Simulation summary

formula & symmetry & case & theory & remark & result \\
\hline
InAlN$_{2}$ & P3m1 & at 3 GPa & DFT (PBE) & without LO-TO splitting & highest-frequency Γ mode without LO–TO splitting 710 1/cm \\
Sc$_{2}$InAlO$_{6}$ & R3 & - & DFT (LDA) & doubtful: it includes the strain energy of another functional's geometry & formation enthalpy -3.20 eV per atom \\
B$_{2}$NP & P3m1 & - & rSCAN & - & computed smallest direct gap 1.075 eV \\
Si$_{2}$GeO$_{6}$ & C222 & +2% biaxial strain in the (010) plane, other dimensions held & DFT (PBEsol) & - & electron band mass 0.54 m_e \\